Simulation summary

formula  space group  method  bulk modulus B$_{0}$ [GPa]
Sc5Bi4S  I4/mmm  DFT-PBEsol  67